Q: What does DFT-PBEsol give for a neutral Fe vacancy (8-fold site) in Fe3Co2Al (P4/mmm) (24-atom cell)?
A: The average nearest-neighbor outward relaxation at the defect site is -0.034 Å and the largest displacement of a host atom is 0.069 Å.

Task: estimate the DFT-r2SCAN result for Tl2BiAsCl8 (Immm, no. 71) (remark: doubtful: it includes the strain energy of another functional's geometry).
Answer: ΔE_mix vs. Cmmm TlBiCl4 and Cmmm TlAsCl4 -0.236 meV atom⁻¹

Q: What does DFT-PBE give for a neutral arsenic antisite on the aluminum site in ordered AlP0.5As0.5 (P-4m2, no. 115) (32-atom host supercell)?
A: The average nearest-neighbor outward relaxation at the defect site is 0.139 Å and the largest displacement of a host atom is 0.180 Å.

Task: estimate the DFT-PBE result for a neutral Ti vacancy in HfTiN2 (P4/mmm) (32-atom cell).
Answer: average nearest-neighbor outward relaxation at the defect site 0.095 Å and largest displacement of a host atom 0.100 Å

Task: estimate the DFT-HSE06 result for the PbSnSSe (11-20) surface (R3m, no. 160) (6.3 Å thin film).
Answer: calculated electronic band gap 0.62 eV

Task: estimate the DFT-PBEsol result for the MnFeTe2 (10-10) surface (P-3m1, no. 164) (3.5 Å thin film).
Answer: nearest-neighbor distance averaged over all atoms 2.624 Å, z_max − z_min of the slab's atomic positions 2.400 Å and smallest interatomic separation 2.607 Å

Q: What does rVV10 give for a neutral hydrogen interstitial defect in FeI2 (P-3m1, no. 164) (27-atom simulation cell, Fe-rich chemical potentials)?
A: The energy of formation is 0.87 eV.

Q: What does GFN1-xTB (tight binding) give for a neutral Nb vacancy in NbMoS4 (P-3m1) (36-atom cell)?
A: The DOS within ~0.4 eV of EF is 0.488 states/eV per atom.

Task: estimate the DFT-PBEsol result for ScAlIn2O6 (Cm) (remark: doubtful: the cell and its end members may not have kept one structure).
Answer: ΔE_mix vs. Cm ScAl3O6 and Cm ScIn3O6 50.44 meV atom⁻¹

Q: What does revPBE+D3(BJ) give for the Al4P2AsSb (11-20) surface (R3m, no. 160) (10.0 Å thin film) (remark: doubtful: it includes the strain energy of another functional's geometry)?
A: The surface energy γ is 0.98 J/m^2.

Task: estimate the DFT-PBEsol result for the RuCuAl4 (100) surface (I422, no. 97) (5.9 Å thin film).
Answer: nearest-neighbor distance averaged over all atoms 2.477 Å, z_max − z_min of the slab's atomic positions 4.651 Å and smallest interatomic separation 2.461 Å

Task: estimate the PBE+D3 result for Si2Se3S (C2).
Answer: hole effective mass (harmonic mean over directions) 0.893 m0

Task: estimate the DFT-PBE result for NiAl3 (P21/m).
Answer: DOS within ~0.2 eV of EF 0.392 states/eV per atom

Task: estimate the DFT (LDA) result for ordered InSe0.75S0.25 (P3m1, no. 156).
Answer: calculated highest occupied to lowest unoccupied eigenvalue gap 0.157 eV

Task: estimate the DFT (LDA) result for SnPtS4 (P2/m, no. 10).
Answer: hole effective mass (harmonic mean over directions) 0.411 m0

Task: estimate the DFT-PBE result for Cu2ZnZrS4 (I-42m, no. 121).
Answer: volume 20.4 Å³ per atom

Task: estimate the DFT (LDA) result for Ge substituting for N in ScInN2 (R-3m) (under +1.2% of biaxial strain in the (0001) plane ({111} on the underlying cubic axes), 1 in 14) (remark: doubtful: it includes the strain energy of another functional's geometry).
Answer: substitution energy 5.23 eV

Task: estimate the DFT-r2SCAN result for the (110) surface of CoPtNi (I4mm) (7.4 Å film).
Answer: DOS within ~0.2 eV of EF 1.021 states/eV per atom, spin polarization around the Fermi energy -57.06 % and maximum local spin moment 2.167 μB

Q: What does HSE06@PBE give for AlB2N3 (Cmc21, no. 36)?
A: The calculated electronic band gap is 6.29 eV.

Task: estimate the PET-OMat-S (machine-learned potential) result for a neutral P vacancy (site 3 of 4) in In3Al3P4As2 (Cm) (36-atom cell, from the pure elements).
Answer: energy of formation 2.39 eV

Q: What does DFT-PBEsol give for cadmium at the aluminum position in MnAl (Pm-3m, no. 221) (substituted fraction x = 1/16)?
A: The DOS within ~0.4 eV of EF is 0.905 states/eV per atom, the spin polarization around the Fermi energy is -70.33 %, the net μ_spin per cell is 30.62 μB and the maximum local spin moment is 1.993 μB.

Q: What does SevenNet-l3i5 (machine-learned potential) give for NiCdSb4 (P21/c)?
A: The enthalpy of formation is -0.07 eV/atom.

Q: What does DFT-PBEsol give for the layered hexagonal AlN (10-10) surface (P63/mmc, no. 194) (17.2 Å thin film)?
A: The conduction band minimum below the vacuum level is 2.76 eV.
Experimentally, AlN (wurtzite, P63mc) has an electron affinity of 1.9 eV (298 K).

Q: What does WC give for the LaAuGe (11-20) surface (P63mc, no. 186) (9.0 Å thin film) (remark: doubtful: it includes the strain energy of another functional's geometry)?
A: The surface energy γ is 1.40 J/m^2.